tetragonal Hg1 Pb1 Te2 (P4/mmm), at the lattice parameters of CdHgTe2; GGA-PBEsol (remark: doubtful); density of states within about 0.2 eV of the Fermi level: 0.409 states/eV per atom; mean Fermi velocity: 6.222 10⁵ m/s